We ran RPBE on Mo (Im-3m) (in uniaxial strain normal to (110), lateral lattice held) (remark: past the first instability in r2SCAN) and found that its true stress in tension at 21% strain is 39.5 GPa, its true stress in tension at 24% strain is 40.7 GPa, its true stress in tension at 27% strain is 41.1 GPa, its true stress in tension at 30% strain is 40.9 GPa, its true stress in tension at 33% strain is 40.4 GPa and its true stress in tension at 36% strain is 39.6 GPa.
When an ordered alloy with B substituting for 1 of 6 Al atoms in aluminum nitride (P63mc) (wurtzite, charge-neutral Al5BN6 supercell, space group P31m, uniaxial tension along [0001], other stress components relaxed) is calculated with RPBE, the true stress in tension at 8.8% strain is 25.1 GPa, the true stress in tension at 9.1% strain is 24.7 GPa, the true stress in tension at 9.4% strain is 19.2 GPa and the true stress in tension at 10% strain is 15.4 GPa.
We ran GGA-PBEsol on titanium nitride (Fm-3m) ([111] tensile test at a constant confining pressure of 4 GPa, other stresses relaxed, stress and strain measured from the hydrostatically compressed state) and found that its true stress in tension at 15% strain is 60.7 GPa.